PtAg3Au4 [I4/mmm] by r²SCAN -> interband contribution to ε_2 at 3 eV 8.4, interband contribution to ε_2 at 5 eV 5.0